{"formula": "β-Si3N4(0001) with 6.0 NH2 and 6.0 NH per nm²", "case": "Br atom (in Br3Hf; bonded to Hf; accepting an H bond from N; one of 3 alike) of the adsorbed product of the step N-H* + HfBr4 → N-HfBr3* + HBr, coverage 0.67 per nm²", "xc": "r²SCAN+rVV10", "remark": "the product may have lower forms", "bond length d(Br-Hf) [Å]": 2.64, "length of the hydrogen bond accepted from nitrogen, measured between H and the acceptor [Å]": 2.74, "Δz above the uppermost heavy atom of the adsorbate-free surface [Å]": 2.1}